ωB97M-V//ωB97X-D3(BJ) gives the gas-phase dissociative electron attachment e⁻ + Zr(NH2)(NMe2)2 → Zr(NH2)(NMe2) + NMe2⁻ (remark: not checked against measurements; a ground state's spin is unsure; spin-contaminated) a thermodynamic energy threshold E_thr at 0 K of 3.47 eV.
B2GP-PLYP-D3(BJ)//ωB97X-D3(BJ) gives the gas-phase dissociative electron attachment e⁻ + SnMe(NMe2) → Sn(NMe2) + CH3⁻ (remark: not checked against measurements) a thermodynamic energy threshold E_thr at 0 K of 2.44 eV.
ωB97M-V//ωB97X-D3(BJ) predicts that the gas-phase reaction e + FeH(CO)2 → CO⁺ + FeH(CO) + 2e (remark: not checked against measurements; a ground state's spin is unsure) has a thermodynamic energy threshold E_thr at 0 K of 14.88 eV.
B2GP-PLYP-D3(BJ)//ωB97X-D3(BJ) gives the electron-induced heterolytic cleavage AlHBr → AlH⁺ + Br⁻ in the gas phase (remark: not checked against measurements) a thermodynamic energy threshold E_thr at 0 K of 7.87 eV.
PBE0-D3(BJ)//ωB97X-D3(BJ) gives gas-phase dissociative attachment (e + ZrCl(NH2)2 → NH2⁻ + ZrCl(NH2)) (remark: not checked against measurements; a ground state's spin is unsure) a thermodynamic energy threshold E_thr at 0 K of 3.92 eV.
r²SCAN-D4//ωB97X-D3(BJ) predicts that dissociative electron attachment to gas-phase WHF5 yielding F⁻ and WHF4 (remark: not checked against measurements) has a thermodynamic energy threshold E_thr at 0 K of 1.40 eV.
ωB97M-V//ωB97X-D3(BJ) predicts that the gas-phase dissociative electron attachment e⁻ + SeO2 → SeO⁻ + O (remark: not checked against measurements) has a thermodynamic energy threshold E_thr at 0 K of 2.53 eV.
ωB97M-V//ωB97X-D3(BJ) predicts that the gas-phase dissociative ionization e⁻ + Si(OH)2(OEt)2 → Si(OH)2(OEt)⁺ + OEt + 2 e⁻ (remark: not checked against measurements; a structure keeps a stray imaginary mode) has a thermodynamic energy threshold E_thr at 0 K of 11.56 eV.
r²SCAN-D4//ωB97X-D3(BJ) predicts that the gas-phase electron-impact dissociative ionization e + CF2CFCF2 → CF2CFCF⁺ + F + 2e (parent molecule: pentafluoroallyl radical) (remark: not checked against measurements) has a thermodynamic energy threshold E_thr at 0 K of 13.29 eV.
PBE0-D3(BJ)//ωB97X-D3(BJ) gives the gas-phase ion-pair formation e⁻ + CH2NMe2 → CH3N(CH)CH3⁺ + H⁻ + e⁻ (parent molecule: dimethylaminomethyl radical) (remark: not checked against measurements) a thermodynamic energy threshold E_thr at 0 K of 9.87 eV.
r²SCAN-D4//ωB97X-D3(BJ) predicts that the gas-phase EI fragmentation pathway InF3(CO) + e⁻ → [InF3]⁺ + CO + 2e⁻ (remark: not checked against measurements) has a thermodynamic energy threshold E_thr at 0 K of 13.08 eV.
r²SCAN-D4//ωB97X-D3(BJ) gives the gas-phase ion-pair formation e⁻ + MgCl(SMe) → MgCl⁺ + SMe⁻ + e⁻ (remark: not checked against measurements) a thermodynamic energy threshold E_thr at 0 K of 9.10 eV.